* TiZnIn2 [P4/mmm], on the lattice of ScZnIn2: DFT (LDA) (remark: doubtful) Fermi-surface average of vF 4.875 10⁵ m/s
* Pd3Rh [Pm-3m]: PBEsol+SOC (remark: doubtful) Fermi-surface average of vF 2.581 10⁵ m/s